First-principles data

At the GGA-PBEsol level, Mg$_{4}$InGaBi$_{2}$N$_{8}$ in Pm, No. 6 shows a computed band-gap energy of 0.37 eV.